{"compound": "Cd₂SrS₃", "space_group": "Immm, No. 71", "method": "HSE06 hybrid DFT", "theoretical bandgap energy [eV]": 2.10}
{"compound": "BaC₂", "space_group": "C2/c, No. 15", "method": "GGA-PBEsol", "theoretical bandgap energy [eV]": 1.99}